Q: What does DFT-r2SCAN give for monoclinic LiSi$_{2}$N$_{3}$ (space group Cc, monoclinic)?
A: The shear modulus is 131 GPa and the Young's modulus is 316 GPa.

Task: estimate the r2SCAN+U result for rhombohedral Cu$_{2}$FeSc$_{3}$O$_{7}$ (space group R3m, rhombohedral).
Answer: magnetisation with spins free to turn 0.00 T and net moment per magnetic atom with spins free to turn 0.00 μB